{"compound": "NpSe4Br6", "space_group": "P-1", "method": "HSE06 hybrid DFT", "calculated min. direct gap [eV]": 1.55}
{"compound": "Na3EuF7", "space_group": "Cm", "method": "HSE06 hybrid DFT", "calculated min. direct gap [eV]": 1.38}
{"compound": "C14H8Mn2N12W", "space_group": "P-1", "method": "HSE06 hybrid DFT", "calculated min. direct gap [eV]": 3.13, "calculated SOC-corrected band gap [eV]": 3.07}
{"compound": "C4H5AgN4O3", "space_group": "P21", "method": "HSE06 hybrid DFT", "calculated min. direct gap [eV]": 3.46, "calculated SOC-corrected band gap [eV]": 3.28}
{"compound": "CsTlSnCl4", "space_group": "I4mm", "method": "r2SCAN+rVV10", "calculated min. direct gap [eV]": 1.84, "calculated SOC-corrected band gap [eV]": 1.64}
{"compound": "Rb3Cd2Cl2F5", "space_group": "I4/mmm", "method": "HSE06 hybrid DFT", "calculated min. direct gap [eV]": 5.34, "calculated SOC-corrected band gap [eV]": 5.24}
{"compound": "Rb3ScPu2Te6", "space_group": "C2/m", "method": "r2SCAN+rVV10", "calculated min. direct gap [eV]": 0.65, "calculated SOC-corrected band gap [eV]": 0.57}
{"compound": "Na2Pd(SeO3)2", "space_group": "C2/m", "method": "HSE06 hybrid DFT", "calculated min. direct gap [eV]": 3.48, "calculated SOC-corrected band gap [eV]": 3.46}
{"compound": "In2SnTe4", "space_group": "P-42m", "method": "HSE06 hybrid DFT", "calculated min. direct gap [eV]": 1.22, "calculated SOC-corrected band gap [eV]": 0.16, "calculated spin-orbit-corrected direct band-gap energy [eV]": 1.19}
{"compound": "Cs6Po2O", "space_group": "P-3m1", "method": "HSE06 hybrid DFT", "calculated min. direct gap [eV]": 2.37, "calculated SOC-corrected band gap [eV]": 1.71, "calculated spin-orbit-corrected direct band-gap energy [eV]": 1.77}
{"compound": "ZnFe2(SeO3)4", "space_group": "Pc", "method": "HSE06 hybrid DFT", "calculated min. direct gap [eV]": 3.50}
{"compound": "CePaMoO6", "space_group": "P-31c", "method": "HSE06 hybrid DFT", "calculated min. direct gap [eV]": 1.36}
{"compound": "ordered Sn0.5Ge0.5I2", "space_group": "P2/m", "method": "HSE06 hybrid DFT", "calculated min. direct gap [eV]": 2.43, "calculated SOC-corrected band gap [eV]": 2.19, "calculated spin-orbit-corrected direct band-gap energy [eV]": 2.25}
{"compound": "Rb3SbSe4", "space_group": "Pnma", "method": "HSE06 hybrid DFT", "calculated min. direct gap [eV]": 2.38, "calculated SOC-corrected band gap [eV]": 2.37, "calculated spin-orbit-corrected direct band-gap energy [eV]": 2.37}
{"compound": "CsHP2O6", "space_group": "P-1", "method": "HSE06 hybrid DFT", "calculated min. direct gap [eV]": 7.25, "calculated SOC-corrected band gap [eV]": 7.24}
{"compound": "SmHoCl3", "space_group": "C2/m", "method": "r2SCAN+rVV10", "remark": "4f levels left out", "calculated min. direct gap [eV]": 0.87}
{"compound": "Tl2BaTcBr8", "space_group": "P2/m", "method": "HSE06 hybrid DFT", "calculated min. direct gap [eV]": 1.92}
{"compound": "Ca2InRuO6", "space_group": "P21/c", "method": "r2SCAN meta-GGA", "calculated min. direct gap [eV]": 1.30}
{"compound": "Ag2MgF4", "space_group": "Cmmm", "method": "HSE06 hybrid DFT", "calculated min. direct gap [eV]": 3.25, "calculated SOC-corrected band gap [eV]": 2.85}
{"compound": "KPu2SnBr8", "space_group": "P2/m", "method": "HSE06 hybrid DFT", "calculated min. direct gap [eV]": 0.10}
{"compound": "Cs2ZnSe2", "space_group": "Ibam", "method": "r2SCAN+rVV10", "calculated min. direct gap [eV]": 2.87}
{"compound": "Rb2ScIO6", "space_group": "R-3m", "method": "HSE06 hybrid DFT", "calculated min. direct gap [eV]": 3.70, "calculated SOC-corrected band gap [eV]": 3.70, "calculated spin-orbit-corrected direct band-gap energy [eV]": 3.70}
{"compound": "KSn", "space_group": "I41/acd", "method": "HSE06 hybrid DFT", "calculated min. direct gap [eV]": 1.34, "calculated SOC-corrected band gap [eV]": 1.19, "calculated spin-orbit-corrected direct band-gap energy [eV]": 1.32}
{"compound": "Cs3UI2Cl6", "space_group": "C2/m", "method": "HSE06 hybrid DFT", "calculated min. direct gap [eV]": 1.71}
{"compound": "Ba2TeS4", "space_group": "P21/m", "method": "HSE06 hybrid DFT", "calculated min. direct gap [eV]": 2.21, "calculated SOC-corrected band gap [eV]": 2.19, "calculated spin-orbit-corrected direct band-gap energy [eV]": 2.19}
{"compound": "AgPtF6", "space_group": "P-1", "method": "HSE06 hybrid DFT", "calculated min. direct gap [eV]": 1.79}
{"compound": "KNa2BaFeTi3Si4O18", "space_group": "P1", "method": "r2SCAN+U", "calculated min. direct gap [eV]": 2.91}
{"compound": "C13H10ClNO2", "space_group": "P-1", "method": "HSE06 hybrid DFT", "calculated min. direct gap [eV]": 3.02, "calculated SOC-corrected band gap [eV]": 2.94}
{"compound": "huntite-type SmFe3(BO3)4", "method": "r2SCAN+U", "remark": "4f levels left out", "calculated min. direct gap [eV]": 2.68}
{"compound": "Na2Tl(CO3)(PO4)", "space_group": "P21/m", "method": "HSE06 hybrid DFT", "calculated min. direct gap [eV]": 2.97, "calculated SOC-corrected band gap [eV]": 2.98, "calculated spin-orbit-corrected direct band-gap energy [eV]": 2.98}
{"compound": "Ho3PON4", "space_group": "I4/mcm", "method": "HSE06 hybrid DFT", "remark": "4f levels left out", "calculated min. direct gap [eV]": 2.98}
{"compound": "K3SmEr2O6", "space_group": "C2/m", "method": "HSE06 hybrid DFT", "remark": "4f levels left out", "calculated min. direct gap [eV]": 5.60}